Computed values

DFT (PBEsol) gives Al substituting for Si in ZnSiO3 (space group R32) (1 in 8) a substitutional energy of 0.55 eV.